{"formula": "BPSG (Si28B6P4O75 model, Si:B:P = 14:3:2)", "case": "reaction B-O + H2S → B-SH + H-O of one molecule with one B-O bond, at one 1.37 Å bond picked for a low transition state, with the attacked B bonded to 3 O, and the leaving O to 1 B and 1 Si at an angle of 127° to the bond, before the molecule comes", "xc": "r2SCAN+rVV10", "remark": "the glass is a bond-switching model", "partial charge of the attacked boron from Bader analysis [e]": 2.43, "QTAIM charge of the leaving O atom [e]": -1.62}
{"formula": "amorphous SiBCN (hydrogen content 8 at.%, cell composition Si28B24N54C8H10)", "case": "reaction B-C + HBr → B-Br + H-C of one molecule with one B-C bond, at one 1.57 Å bond picked as typical, with the attacked B bonded to 2 N and 1 C, and the leaving C to 2 B and 2 Si at angles of 108°, 113° and 114° to the bond, in the product", "xc": "r2SCAN+rVV10", "remark": "the glass is a bond-switching model", "partial charge of the attacked boron from Bader analysis [e]": 2.12, "QTAIM charge of the leaving C atom [e]": -2.09, "atoms-in-molecules (AIM) net charge of the molecule's bromine [e]": -0.60, "QTAIM charge of the transferred H atom [e]": -0.03}